DFT results

crystal & space group & case & theory & remark & result \\
\hline
Ba2AuGaCl8 & P4mm & - & PBE+D3(BJ) & doubtful & density of states within about 0.4 eV of the Fermi level 0.127 states/eV per atom \\
CoNi2Cu & C2/m & +2% biaxial strain in the (001) plane & GGA-PBE & - & density of states within about 0.2 eV of the Fermi level 1.061 states/eV per atom; mean Fermi velocity 2.630 10⁵ m/s; spin polarisation near the Fermi level -66.91 %; largest spin moment on one atom 1.714 μB \\